Task: estimate the BLYP result for the neutral tantalum vacancy in ordered Ta$_{0.5}$Nb$_{0.5}$Ru$_3$ (P4/mmm, No. 123) (32-atom supercell).
Answer: density of states N(E) averaged over approximately E$_F$ ± 0.4 eV 1.160 states/eV per atom

Task: estimate the GGA-PBEsol result for a neutral aluminum antisite on the scandium site (next to 4 Al and 8 Pd) in Sc$_2$Pd$_3$Al$_3$ (P$\bar{4}$m2, No. 115) (32-atom supercell).
Answer: density of states N(E) averaged over approximately E$_F$ ± 0.4 eV 0.652 states/eV per atom